First-principles data

1. monazite-type calcium sulfate [P2₁/c]: r²SCAN shifted to the HSE06 gap onset of direct absorption at 1 per μm 8.75 eV, calculated onset above band gap 0.54 eV, onset of direct absorption at 10 per μm 8.89 eV, direct absorption at 589 nm 0.00 per μm, efficiency of an ideal solar cell 0.5 μm thick by direct absorption 0.0 %
2. AlLi₃SiO₅ [Pna2₁]: r²SCAN shifted to the HSE06 gap onset of direct absorption at 1 per μm 7.28 eV, calculated onset above band gap 0.49 eV, onset of direct absorption at 10 per μm 8.29 eV, direct absorption at 589 nm 0.00 per μm, efficiency of an ideal solar cell 0.5 μm thick by direct absorption 0.0 %
3. PdCuAg₂F₆ [P2₁/c]: r²SCAN shifted to the HSE06 gap onset of direct absorption at 1 per μm 3.48 eV, calculated onset above band gap 0.07 eV, onset of direct absorption at 10 per μm 3.60 eV, direct absorption at 589 nm 0.00 per μm, efficiency of an ideal solar cell 0.5 μm thick by direct absorption 1.3 %
4. AlNaP₂S₆ [Fdd2]: r²SCAN shifted to the HSE06 gap onset of direct absorption at 1 per μm 4.20 eV, calculated onset above band gap 0.49 eV, onset of direct absorption at 10 per μm 4.63 eV, direct absorption at 589 nm 0.00 per μm, efficiency of an ideal solar cell 0.5 μm thick by direct absorption 0.0 %
5. InLa₃S₆ [Cmc2₁]: r²SCAN+rVV10 shifted to the HSE06 gap onset of direct absorption at 1 per μm 3.39 eV, calculated onset above band gap 0.13 eV, onset of direct absorption at 10 per μm 3.76 eV, direct absorption at 589 nm 0.00 per μm, efficiency of an ideal solar cell 0.5 μm thick by direct absorption 1.8 %
6. Sr3Al2TiO8 [P-3m1]: r²SCAN shifted to the HSE06 gap onset of direct absorption at 1 per μm 4.16 eV, calculated onset above band gap 0.13 eV, onset of direct absorption at 10 per μm 5.06 eV, direct absorption at 589 nm 0.00 per μm, efficiency of an ideal solar cell 0.5 μm thick by direct absorption 0.0 %
7. KSrCuBr4 [P21/m]: r²SCAN+rVV10 shifted to the HSE06 gap onset of direct absorption at 1 per μm 4.26 eV, calculated onset above band gap 0.30 eV, onset of direct absorption at 10 per μm 5.49 eV, direct absorption at 589 nm 0.00 per μm, efficiency of an ideal solar cell 0.5 μm thick by direct absorption 0.0 %
8. Sr₂KAtO₆ [R3̄]: r²SCAN shifted to the HSE06 gap onset of direct absorption at 1 per μm 3.63 eV, calculated onset above band gap 0.54 eV, onset of direct absorption at 10 per μm 4.23 eV, direct absorption at 589 nm 0.00 per μm, efficiency of an ideal solar cell 0.5 μm thick by direct absorption 0.7 %
9. Li5AgS3 [C2/c]: r²SCAN shifted to the HSE06 gap onset of direct absorption at 1 per μm 3.46 eV, calculated onset above band gap 0.08 eV, onset of direct absorption at 10 per μm 4.03 eV, direct absorption at 589 nm 0.00 per μm, efficiency of an ideal solar cell 0.5 μm thick by direct absorption 1.5 %
10. CsGaSe₂O₈ [P3̄]: r²SCAN shifted to the HSE06 gap onset of direct absorption at 1 per μm 5.88 eV, calculated onset above band gap 0.56 eV, onset of direct absorption at 10 per μm 6.44 eV, direct absorption at 589 nm 0.00 per μm, efficiency of an ideal solar cell 0.5 μm thick by direct absorption 0.0 %
11. RuHF₆ [P1̄]: r²SCAN+rVV10 shifted to the HSE06 gap onset of direct absorption at 1 per μm 3.19 eV, calculated onset above band gap 0.01 eV, onset of direct absorption at 10 per μm 3.21 eV, direct absorption at 589 nm 0.00 per μm, efficiency of an ideal solar cell 0.5 μm thick by direct absorption 1.9 %
12. SrBi2Nb2O9 [Cmc21]: r²SCAN shifted to the HSE06 gap onset of direct absorption at 1 per μm 4.29 eV, calculated onset above band gap 0.65 eV, onset of direct absorption at 10 per μm 4.67 eV, direct absorption at 589 nm 0.00 per μm, efficiency of an ideal solar cell 0.5 μm thick by direct absorption 0.0 %
13. ZnNiSnO₉P₂ [Pnma]: r²SCAN+U shifted to the HSE06 gap onset of direct absorption at 1 per μm 5.73 eV, calculated onset above band gap 1.43 eV, onset of direct absorption at 10 per μm 6.31 eV, direct absorption at 589 nm 0.00 per μm, efficiency of an ideal solar cell 0.5 μm thick by direct absorption 0.0 %
14. Y₅FrS₈ [C2/m]: r²SCAN+rVV10 shifted to the HSE06 gap onset of direct absorption at 1 per μm 3.37 eV, calculated onset above band gap 0.28 eV, onset of direct absorption at 10 per μm 3.86 eV, direct absorption at 589 nm 0.00 per μm, efficiency of an ideal solar cell 0.5 μm thick by direct absorption 1.6 %
15. C₂H₄Ba₂F₂O₆S₂ [P2₁/c]: r²SCAN+rVV10 shifted to the HSE06 gap onset of direct absorption at 1 per μm 8.33 eV, calculated onset above band gap 0.50 eV, onset of direct absorption at 10 per μm 8.91 eV, direct absorption at 589 nm 0.00 per μm, efficiency of an ideal solar cell 0.5 μm thick by direct absorption 0.0 %
16. Tl2UF8 [I4/mmm]: r²SCAN shifted to the HSE06 gap onset of direct absorption at 1 per μm 2.79 eV, calculated onset above band gap 0.04 eV, onset of direct absorption at 10 per μm 2.94 eV, direct absorption at 589 nm 0.00 per μm, efficiency of an ideal solar cell 0.5 μm thick by direct absorption 7.0 %
17. KCuH₂Se₂O₆Br [P2/c]: r²SCAN shifted to the HSE06 gap onset of direct absorption at 1 per μm 3.39 eV, calculated onset above band gap 0.05 eV, onset of direct absorption at 10 per μm 5.36 eV, direct absorption at 589 nm 0.00 per μm, efficiency of an ideal solar cell 0.5 μm thick by direct absorption 1.1 %
18. ordered K₁.₅Na₀.₅PtO₃ [C2/m]: r²SCAN shifted to the HSE06 gap onset of direct absorption at 1 per μm 3.24 eV, calculated onset above band gap 0.15 eV, onset of direct absorption at 10 per μm 3.38 eV, direct absorption at 589 nm 0.00 per μm, efficiency of an ideal solar cell 0.5 μm thick by direct absorption 2.4 %
19. C₄H₁₀N₂ [P2₁/c]: r²SCAN+rVV10 shifted to the HSE06 gap onset of direct absorption at 1 per μm 6.20 eV, calculated onset above band gap 0.05 eV, onset of direct absorption at 10 per μm 6.39 eV, direct absorption at 589 nm 0.00 per μm, efficiency of an ideal solar cell 0.5 μm thick by direct absorption 0.0 %
20. MoVLiO₆ [Cm]: r²SCAN shifted to the HSE06 gap onset of direct absorption at 1 per μm 4.22 eV, calculated onset above band gap 0.03 eV, onset of direct absorption at 10 per μm 4.55 eV, direct absorption at 589 nm 0.00 per μm, efficiency of an ideal solar cell 0.5 μm thick by direct absorption 0.0 %
21. Ra3In4O9 [R-3m]: r²SCAN shifted to the HSE06 gap onset of direct absorption at 1 per μm 3.12 eV, calculated onset above band gap 0.35 eV, onset of direct absorption at 10 per μm 4.13 eV, direct absorption at 589 nm 0.00 per μm, efficiency of an ideal solar cell 0.5 μm thick by direct absorption 3.6 %
22. C₁₀H₄₀Mn₂N₁₀S₆Sn₂ [P1̄]: r²SCAN+rVV10 shifted to the HSE06 gap onset of direct absorption at 1 per μm 3.22 eV, calculated onset above band gap 0.02 eV, onset of direct absorption at 10 per μm 4.89 eV, direct absorption at 589 nm 0.00 per μm, efficiency of an ideal solar cell 0.5 μm thick by direct absorption 1.5 %
23. YCsGe₂Cl₈ [P1̄]: r²SCAN+rVV10 shifted to the HSE06 gap onset of direct absorption at 1 per μm 4.40 eV, calculated onset above band gap 0.05 eV, onset of direct absorption at 10 per μm 4.53 eV, direct absorption at 589 nm 0.00 per μm, efficiency of an ideal solar cell 0.5 μm thick by direct absorption 0.0 %
24. MnBaB₂O₅ [P2₁/c]: r²SCAN+U shifted to the HSE06 gap onset of direct absorption at 1 per μm 5.24 eV, calculated onset above band gap 0.97 eV, onset of direct absorption at 10 per μm 6.65 eV, direct absorption at 589 nm 0.00 per μm, efficiency of an ideal solar cell 0.5 μm thick by direct absorption 0.0 %
25. VCr₃Na₃O₈ [C2]: r²SCAN+U shifted to the HSE06 gap onset of direct absorption at 1 per μm 3.46 eV, calculated onset above band gap 0.61 eV, onset of direct absorption at 10 per μm 4.85 eV, direct absorption at 589 nm 0.00 per μm, efficiency of an ideal solar cell 0.5 μm thick by direct absorption 1.8 %
26. TcSrO₄F [C2/m]: r²SCAN shifted to the HSE06 gap onset of direct absorption at 1 per μm 4.79 eV, calculated onset above band gap 0.14 eV, onset of direct absorption at 10 per μm 5.01 eV, direct absorption at 589 nm 0.00 per μm, efficiency of an ideal solar cell 0.5 μm thick by direct absorption 0.0 %
27. FrYC₂O₆ [C2/c]: r²SCAN shifted to the HSE06 gap onset of direct absorption at 1 per μm 6.59 eV, calculated onset above band gap 0.56 eV, onset of direct absorption at 10 per μm 7.47 eV, direct absorption at 589 nm 0.00 per μm, efficiency of an ideal solar cell 0.5 μm thick by direct absorption 0.0 %
28. KTi2Cl7 [P21/m]: r²SCAN+U+rVV10 shifted to the HSE06 gap onset of direct absorption at 1 per μm 2.76 eV, calculated onset above band gap 0.01 eV, onset of direct absorption at 10 per μm 4.57 eV, direct absorption at 589 nm 0.00 per μm, efficiency of an ideal solar cell 0.5 μm thick by direct absorption 4.2 %
29. SnBa₂S₄ [Pna2₁]: r²SCAN+rVV10 shifted to the HSE06 gap onset of direct absorption at 1 per μm 3.55 eV, calculated onset above band gap 0.05 eV, onset of direct absorption at 10 per μm 3.75 eV, direct absorption at 589 nm 0.00 per μm, efficiency of an ideal solar cell 0.5 μm thick by direct absorption 1.1 %
30. CsGeClF₂ [P2₁/m]: r²SCAN+rVV10 shifted to the HSE06 gap onset of direct absorption at 1 per μm 4.48 eV, calculated onset above band gap 0.00 eV, onset of direct absorption at 10 per μm 4.94 eV, direct absorption at 589 nm 0.00 per μm, efficiency of an ideal solar cell 0.5 μm thick by direct absorption 0.0 %
31. Cs₂Ru(NO)Cl₅·2H₂O [P2₁/c]: r²SCAN shifted to the HSE06 gap onset of direct absorption at 1 per μm 3.59 eV, calculated onset above band gap 0.12 eV, onset of direct absorption at 10 per μm 4.39 eV, direct absorption at 589 nm 0.00 per μm, efficiency of an ideal solar cell 0.5 μm thick by direct absorption 0.6 %
32. ordered Hf₀.₅Ti₀.₅O₂ [P1]: r²SCAN shifted to the HSE06 gap onset of direct absorption at 1 per μm 4.69 eV, calculated onset above band gap 0.06 eV, onset of direct absorption at 10 per μm 5.03 eV, direct absorption at 589 nm 0.00 per μm, efficiency of an ideal solar cell 0.5 μm thick by direct absorption 0.0 %